First-principles data

| Formula | System | Method | Remark | Result |
|---|---|---|---|---|
| ferroelectric o-phase (Pca21) Hf0.5Zr0.5O2 (001) layer between two grounded Ni (110) contacts | 8 cation planes thick, ordered alloy, fcc Ni strained to fit the film, abrupt single-domain model, polarization counted from cubic fluorite | r2SCAN+rVV10 | this method missed its lab check; includes any change in the interface's bonding | change in electron Schottky barrier height on polarization reversal (P away from minus toward the electrode) -0.94 eV; effective screening length -0.063 angstrom |
| short-circuited thin-film capacitor of (001)-oriented P4mm PbTiO3 contacted by the RuO2 planes of two SrRuO3(001) electrodes | 17 cation planes thick, ending in PbO, cubic perovskite SrRuO3 strained to fit the film, abrupt single-domain model, with Ca in place of all the outermost cations at its top interface, at the bottom electrode | PBEsol on r2SCAN+rVV10 geometries | the same calculation in r2SCAN+rVV10 missed its lab check; sensitive to spin; a band edge is near the Fermi level in r2SCAN+rVV10, so carriers may spill into the film; includes any change in the interface's bonding | change in electron Schottky barrier height on polarization reversal (P away from minus toward the electrode) 1.06 eV |